DFT results

trigonal Ge$_{3}$Si$_{2}$C [P3m1, No. 156], neutral V$_{C}$, 24-site supercell / LDA / density of states within about 0.4 eV of the Fermi level: 0.211 states/eV per atom